With rev-vdW-DF2//r2SCAN+rVV10, we obtain for the ligand transfer O* + Hacac → O-H* + acac*, which hands acac to a top Si atom (originally bonded to 4 O) on amorphous SiO₂ with 1.4 free OH per nm² (surface unit cell of 1.45 nm²) (remark: not checked against measurements; one patch of a glass that a learned potential made; the site is in a strained three-membered ring; the surface is metastable, as it has a lower form) a ΔE_ads before reaction (negative if bound) of -1.48 eV, a reaction energy relative to the separated reactants of -0.92 eV and a reaction energy (from the separated reactants to the product, in the surface's lowest form found) of -1.27 eV.

Calculations on the surface reaction cyclo[CCCH₂CCHCHCHCH](ads) → CH₂CCHCHCHCHCC(ads) on PtSi(011) with Si termination (b < a < c setting) with harmonic transition-state theory on r2SCAN+rVV10//rev-vdW-DF2 (remark: the same calculation in rev-vdW-DF2 missed its lab check on barriers) yield a log₁₀ of the forward rate constant kf (s⁻¹) at 200 °C of 8.5, a log₁₀ of the forward rate constant kf (s⁻¹) at 300 °C of 9.5, a log₁₀ of the forward rate constant kf (s⁻¹) at 400 °C of 10.3 and a log10 kr (s⁻¹) for the reverse reaction at 300 °C of 3.6.

With r²SCAN, we obtain for an O vacancy holding one H in amorphous In-Ga oxide (In:Ga = 1:1) (mean over sites, Fermi level at the conduction band minimum, against ½O2 and ½H2) (remark: a learned potential made the glass; not checked against measurements) a defect formation energy, q = +1 of 3.22 eV.

With r2SCAN+rVV10, we obtain for a free-standing (101) film of 2 cation layers cut from tetragonal (P42/nmc) Hf0.5Zr0.5O2 (indexed on a 3.6 × 3.6 × 5.2 Å cell, Hf and Zr in alternate planes, in-plane lattice relaxed, with areas as cut, bare) (remark: not checked against measurements; the film left that phase as it relaxed, and what it became depends on the search) an average bond length of 3-fold coordinated surface O of 2.15 angstrom, a mean net Bader charge of surface O coordinated to 3 metal atoms of -1.34 e, an average bond length of 4-fold coordinated surface O of 2.15 angstrom and a mean net Bader charge of surface O coordinated to 4 metal atoms of -1.34 e.